Q: What does PBE give for a neutral Zn vacancy defect (next to 3 S and 1 Se) in SSeTeZn3 (space group #156) (24-atom supercell)?
A: The average nearest-neighbor outward relaxation at the defect site is -0.005 Å and the largest host-atom relaxation distance is 0.150 Å.

Q: What does PBEsol give for a neutral S vacancy defect (site 4 of 4) in SZn (space group #160) (32-atom supercell)?
A: The average nearest-neighbor outward relaxation at the defect site is -0.222 Å and the largest host-atom relaxation distance is 0.545 Å.

Q: What does PBE give for a neutral Zr vacancy defect in CNZr3 (space group #161) (30-atom supercell)?
A: The average nearest-neighbor outward relaxation at the defect site is 0.158 Å and the largest host-atom relaxation distance is 0.250 Å.

Task: estimate the PBEsol result for a neutral Sb vacancy defect (site 1 of 5) in AlIn4Sb5 (space group #8) (30-atom supercell).
Answer: average nearest-neighbor outward relaxation at the defect site -0.558 Å and largest host-atom relaxation distance 0.819 Å

Task: estimate the PBE result for a neutral Al vacancy defect (site 1 of 2) in Al2GaO6Sc (space group #146) (40-atom supercell).
Answer: average nearest-neighbor outward relaxation at the defect site 0.236 Å and largest host-atom relaxation distance 0.275 Å

Task: estimate the PBE result for a neutral Si-on-Ti antisite in HfSi4Ti (space group #38) (30-atom supercell).
Answer: average nearest-neighbor outward relaxation at the defect site 0.001 Å and largest host-atom relaxation distance 0.079 Å

Task: estimate the PBE result for a neutral P vacancy defect in NbP (space group #109) (36-atom supercell).
Answer: average nearest-neighbor outward relaxation at the defect site 0.011 Å and largest host-atom relaxation distance 0.051 Å

Task: estimate the PBE result for a neutral S vacancy defect (next to 1 Hg and 3 Mg) in HgMgS2 (space group #160) (28-atom supercell).
Answer: average nearest-neighbor outward relaxation at the defect site -0.128 Å and largest host-atom relaxation distance 1.390 Å

Task: estimate the PBEsol result for a neutral Cu vacancy defect (site 2 of 2) in kesterite Cu2S4SnZn (32-atom supercell).
Answer: average nearest-neighbor outward relaxation at the defect site -0.074 Å and largest host-atom relaxation distance 0.082 Å

Q: What does PBEsol give for a neutral Al vacancy defect in AlCoNi (space group #156) (27-atom supercell)?
A: The average nearest-neighbor outward relaxation at the defect site is -0.027 Å and the largest host-atom relaxation distance is 0.071 Å.

Task: estimate the r2SCAN result for a neutral Li vacancy defect (next to 4 Au and 4 Li) in AuGeLi2 (space group #216) (32-atom supercell).
Answer: average nearest-neighbor outward relaxation at the defect site -0.238 Å and largest host-atom relaxation distance 0.491 Å

Task: estimate the r2SCAN result for a neutral B vacancy in LaIr3B2 (space group P6/mmm) (36-atom cell).
Answer: average nearest-neighbor outward relaxation at the defect site 0.088 Å and largest host-atom relaxation distance 0.149 Å

Task: estimate the r2SCAN result for a neutral Te-on-Th antisite in SbTeTh (space group #129) (24-atom supercell).
Answer: average nearest-neighbor outward relaxation at the defect site 0.084 Å and largest host-atom relaxation distance 0.151 Å

Task: estimate the PBEsol result for a neutral C vacancy in Si3CGe2 (space group I-4m2) (30-atom cell).
Answer: average nearest-neighbor outward relaxation at the defect site -0.013 Å and largest host-atom relaxation distance 0.249 Å

Q: What does LDA give for a neutral Co-on-Si antisite (10-fold site) in CoNiSi4 (space group #166) (24-atom supercell)?
A: The average nearest-neighbor outward relaxation at the defect site is -0.016 Å and the largest host-atom relaxation distance is 0.050 Å.

Task: estimate the PBEsol result for a neutral monovacancy in Co (space group #225) (27-atom supercell).
Answer: average nearest-neighbor outward relaxation at the defect site -0.006 Å and largest host-atom relaxation distance 0.008 Å